DFT results

Lu₂CoAl₈ (No. 65), La-for-Lu substitution, substituted fraction x = 1/6 / DFT (PBEsol) / density of states within about 0.4 eV of the Fermi level: 0.315 states/eV per atom
MgZnO₂ (No. 166), N-for-O substitution (next to 3 Mg and 3 Zn), substituted fraction x = 1/16 / DFT (LDA) / largest spin moment on one atom: 0.534 μB
La₂SeO₆ (No. 15) / AM05 / electron effective mass: 0.71 m_e
rh-indium sesquioxide(0001), film 7.3 angstroms in thickness / HSE06@PBE / computed band gap: 3.01 eV [measured: bulk In2O3 (corundum type, R-3c): band gap 3.0 eV (approximate)]
In₂GaAlS₆ (No. 146), Mo-for-In substitution (site 1 of 2), substituted fraction x = 1/6 / DFT (PBE) / net spin moment of the cell: 3.005 μB / largest spin moment on one atom: 2.188 μB
PdNi₅Al₆(001) (No. 12), film 6.1 angstroms in thickness / MACE-MPA-0 (machine-learned potential) / surface energy: 1.54 J/m2
W₄Se₅S₃ (No. 8), neutral S vacancy (site 1 of 3), 24-atom supercell, referenced to the pure elements / SevenNet-l3i5+D3(BJ) (machine-learned potential) / formation energy: 3.14 eV
Ge₃Si (No. 115), neutral Ge-on-Si antisite, 32-atom supercell / DFT (PBE) / mean outward shift of the defect site's first shell of neighbours: 0.045 Å / largest shift of a host atom: 0.045 Å